crystal  symmetry  system  theory  result
Mo₅NbTi  #42  +0.5% [010] uniaxial strain  r2SCAN meta-GGA  calculated band gap 0.00 eV
Rb2Cd2PAs  P3m1  on the lattice of Rb2Ge2PAs  DFT-LDA  density of states within about 0.2 eV of the Fermi level 0.734 states/eV per atom